Calculated properties

We ran r²SCAN on Si5C3 (Cm, monoclinic) ((001) plane strained biaxially by -2.4%) and found that its longest distance from Si to its first shell of neighbours is 2.259 Å and its strain normal to the (001) plane is 1.510 %. We ran PBE on ZrTi2Si2Ge (Cmmm, orthorhombic) and found that its longest distance from Si to its first shell of neighbours is 3.051 Å. We ran r²SCAN on MgSiO3 (Cm, monoclinic) (at 10 GPa) and found that its longest distance from Si to its first shell of neighbours is 1.821 Å and its change in volume is -9.849 %. We ran PBE on HfSiO4 (Cmmm) (+1.2% biaxial strain in the (100) plane) and found that its longest distance from Si to its first shell of neighbours is 1.916 Å and its strain normal to the (100) plane is -0.652 %.